DFT results

Q: What does DFT (PBEsol) give for GaAl₆BN₈ (P-4m2) (+2% biaxial strain in the (001) plane, other dimensions held)?
A: The E_strain is 11.16 meV atom⁻¹ and the mean biaxial stress (tension positive) is 8.835 GPa.

Q: What does DFT (r2SCAN) give for CdGa₄P₄Se (R3m) (-1% uniaxial strain along [0001])?
A: The E_strain is 1.049 meV atom⁻¹ and the applied uniaxial stress (σ > 0 for tension) is -1.551 GPa.